DFT results

HSEsol+SOC gives the (11-20) surface of TaNb2C2 in R-3m (9.4 Å film) (remark: doubtful: it includes the strain energy of another functional's geometry) a surface energy of 3.68 J/m². DFT (LDA) gives the (11-20) surface of MgCuP in P63mc (7.9 Å film) (remark: doubtful: it includes the strain energy of another functional's geometry) a surface energy of 1.11 J/m².